Q: What does PBEsol (partly with r²SCAN force constants) + T-matrix and Boltzmann transport give for Sn on C's site in 3C-SiC (space group F-43m) (charge +3, 3 unpaired electrons, no free-carrier scattering, 1e20 defects/cm³, 300 K, relaxation-time approximation) (remark: the same calculation in r2SCAN missed its lab check on dopants that give free carriers; the defect's scattering is probably a little low; leaves out scattering by the defect's spin or reorientation; may not be converged in the phonon mesh; from a small supercell, whose images affect the defect strongly)?
A: The phonon frequency at 50% cumulative lattice thermal conductivity is 4.5 THz and the MFP at the 50% point of the phonon thermal conductivity accumulation function is 170 nm.